First-principles data

Task: estimate the r2SCAN result for Cu$_{6}$Ba$_{2}$As$_{5}$ (I4/mmm).
Answer: plasma frequency ω$_{p}$ 4.08 eV, rms band velocity at the Fermi level 5.49 ×10⁵ m/s, ρ$_{0}$ × λ 16.7 ×10⁻¹⁶ Ω m², smallest principal plasma frequency 2.47 eV, maximum plasma frequency 4.68 eV and product of bulk resistivity and mean free path (ρ$_{0λ}$) along the optimal axis 12.9 ×10⁻¹⁶ Ω m²

Task: estimate the r2SCAN+rVV10 result for CaRh4Bi12 (Im-3).
Answer: plasma frequency ω$_{p}$ 2.21 eV, rms band velocity at the Fermi level 3.64 ×10⁵ m/s and ρ$_{0}$ × λ 40.5 ×10⁻¹⁶ Ω m²